vdW-DF gives a neutral palladium antisite on the indium site (Pd_In) in MnPd6In (#123) (32-atom supercell) a density of electronic states g(E) within roughly 0.4 eV on either side of the Fermi level of 0.897 states/eV per atom, a near-EF spin polarization of -2.45 %, a net spin magnetization integrated over the cell of 18.39 Bohr magnetons and a largest single-site spin moment (m_max) of 4.068 Bohr magnetons. DFT (r2SCAN) predicts that a neutral Mo-on-Ti antisite in TiNbMo2 (Fm-3m) (32-atom cell) has a density of electronic states g(E) within roughly 0.4 eV on either side of the Fermi level of 1.067 states/eV per atom. DFT (r2SCAN) predicts that Mg4RhGa (#140) has a density of electronic states g(E) within roughly 0.4 eV on either side of the Fermi level of 0.352 states/eV per atom. DFT-PBEsol gives Pt substituting for Cu in Ca3Cu4Ga4 (I-43m) (1 in 16) a density of electronic states g(E) within roughly 0.4 eV on either side of the Fermi level of 0.459 states/eV per atom.